Computed values

PBE gives orthorhombic GeO6Si2 [#21] (uniaxial strain ε = +1.6% along [100]) a mean atomic volume of 15.0 Å3/atom. SevenNet-0 (machine-learned potential) gives monoclinic Ge2SiTe8Zr [#12] (remark: doubtful: it relaxed to a cell whose proportions differ from the given one's by over 8%) a mean atomic volume of 30.4 Å3/atom. PBE gives orthorhombic ordered Hf0.5Zr0.5NbO4 [#25] (+1.5% equibiaxial strain in (001)) a mean atomic volume of 11.3 Å3/atom. PET-OMAD-S (machine-learned potential) gives TiCrC2 [R-3m] (+1.5% biaxial strain in the (11-20) plane) a mean atomic volume of 9.1 Å3/atom. PBEsol predicts that tetragonal Al4Co2IrNi [#123] has a mean atomic volume of 12.0 Å3/atom. PBEsol predicts that orthorhombic ZnSiN2 [Pna21] has a mean atomic volume of 10.3 Å3/atom. r²SCAN gives rhombohedral CHf7N6 [#166] (-1% equibiaxial strain in (0001)) a mean atomic volume of 11.5 Å3/atom. PBEsol predicts that cubic Co4MoNb [#216] (-1.2% equibiaxial strain in (001)) has a mean atomic volume of 11.7 Å3/atom.